Computed values

single Cu self-adatom on Cu(111) under 1.5% biaxial compression by r2SCAN+rVV10 (remark: not checked against measurements) => lowest hopping diffusion barrier 0.051 eV
single Ru adatom on Mo(110) with Ni in a quarter of its top layer by RPBE (remark: not checked against measurements; the added element's arrangement is assumed) => lowest hopping diffusion barrier 0.702 eV, activation barrier for atomic exchange between the adatom and the surface layer 1.041 eV
single adatom of Co on the Ru(0001) substrate capped with one pseudomorphic Cu layer by r2SCAN+rVV10 (remark: not checked against measurements; the added element's arrangement is assumed) => lowest hopping diffusion barrier 0.073 eV